Task: estimate the r2SCAN result for Al<sub>2</sub>PdY<sub>6</sub> in P4<sub>2</sub>/mnm.
Answer: palladium electric field gradient (V<sub>zz</sub>) -0.50 ×10²¹ V/m², EFG asymmetry parameter η at the Pd site 0.67, magnitude of the Pd quadrupole coupling constant 7.97 MHz, highest Pd NQR frequency 2.23 MHz, aluminum electric field gradient (V<sub>zz</sub>) -0.63 ×10²¹ V/m² and EFG asymmetry parameter η at the Al site 0.38

Q: What does r²SCAN+U+rVV10 give for Tl3In3CrBr8 in C2/m?
A: The chromium electric field gradient (V<sub>zz</sub>) is -7.29 ×10²¹ V/m², the EFG asymmetry parameter η at the Cr site is 0.01, the magnitude of the Cr quadrupole coupling constant is 26.5 MHz and the highest Cr NQR frequency is 13.2 MHz.

Task: estimate the r2SCAN result for Pd<sub>2</sub>La<sub>2</sub>GeP in P-6m2.
Answer: lanthanum electric field gradient (V<sub>zz</sub>) -3.19 ×10²¹ V/m², EFG asymmetry parameter η at the La site 0.00, magnitude of the La quadrupole coupling constant 15.9 MHz, highest La NQR frequency 3.41 MHz, germanium electric field gradient (V<sub>zz</sub>) -3.09 ×10²¹ V/m² and EFG asymmetry parameter η at the Ge site 0.00

Task: estimate the r2SCAN result for Co2Zn in C2/m.
Answer: zinc electric field gradient (V<sub>zz</sub>) -2.32 ×10²¹ V/m², EFG asymmetry parameter η at the Zn site 0.82, magnitude of the Zn quadrupole coupling constant 6.85 MHz and highest Zn NQR frequency 1.87 MHz

Task: estimate the r2SCAN result for CuLuSrSeS<sub>2</sub> in Cmcm.
Answer: selenium electric field gradient (V<sub>zz</sub>) -6.10 ×10²¹ V/m², EFG asymmetry parameter η at the Se site 0.23, sulfur electric field gradient (V<sub>zz</sub>) 3.67 ×10²¹ V/m², EFG asymmetry parameter η at the S site 0.31, magnitude of the S quadrupole coupling constant 6.16 MHz and highest S NQR frequency 3.13 MHz

Task: estimate the r²SCAN+rVV10 result for PuI<sub>2</sub>Cl in Immm.
Answer: iodine electric field gradient (V<sub>zz</sub>) -18.3 ×10²¹ V/m², EFG asymmetry parameter η at the I site 0.18, magnitude of the I quadrupole coupling constant 304 MHz, highest I NQR frequency 90.8 MHz, chlorine electric field gradient (V<sub>zz</sub>) 5.06 ×10²¹ V/m² and EFG asymmetry parameter η at the Cl site 0.04

Q: What does r²SCAN+rVV10 give for SbH3C2O4F6 in Cc?
A: The antimony electric field gradient (V<sub>zz</sub>) is -5.43 ×10²¹ V/m², the EFG asymmetry parameter η at the Sb site is 0.96, the magnitude of the Sb quadrupole coupling constant is 71.3 MHz and the highest Sb NQR frequency is 19.0 MHz.

Task: estimate the r²SCAN+U+rVV10 result for TiNbI₆ in C2/m.
Answer: niobium electric field gradient (V<sub>zz</sub>) 9.56 ×10²¹ V/m², EFG asymmetry parameter η at the Nb site 0.81, magnitude of the Nb quadrupole coupling constant 73.9 MHz and highest Nb NQR frequency 11.6 MHz

Task: estimate the r²SCAN+rVV10 result for MnSb<sub>2</sub>N<sub>4</sub>H<sub>8</sub>S<sub>4</sub> in C2/c.
Answer: manganese electric field gradient (V<sub>zz</sub>) 3.61 ×10²¹ V/m², EFG asymmetry parameter η at the Mn site 0.58, magnitude of the Mn quadrupole coupling constant 28.8 MHz, highest Mn NQR frequency 8.17 MHz, antimony electric field gradient (V<sub>zz</sub>) -25.8 ×10²¹ V/m² and EFG asymmetry parameter η at the Sb site 0.47

Q: What does r²SCAN+rVV10 give for Nb<sub>5</sub>RhTe<sub>12</sub> in C2/m?
A: The rhodium electric field gradient (V<sub>zz</sub>) is 6.18 ×10²¹ V/m² and the EFG asymmetry parameter η at the Rh site is 0.65.

Task: estimate the r2SCAN result for Ga<sub>2</sub>Ta<sub>5</sub>C<sub>3</sub> in R-3m.
Answer: gallium electric field gradient (V<sub>zz</sub>) -13.0 ×10²¹ V/m², EFG asymmetry parameter η at the Ga site 0.00, magnitude of the Ga quadrupole coupling constant 53.7 MHz and highest Ga NQR frequency 26.8 MHz

Task: estimate the r2SCAN result for CaRhSn in P-62m.
Answer: calcium electric field gradient (V<sub>zz</sub>) -1.13 ×10²¹ V/m², EFG asymmetry parameter η at the Ca site 0.51, magnitude of the Ca quadrupole coupling constant 1.12 MHz, highest Ca NQR frequency 0.233 MHz, tin electric field gradient (V<sub>zz</sub>) -8.23 ×10²¹ V/m² and EFG asymmetry parameter η at the Sn site 0.02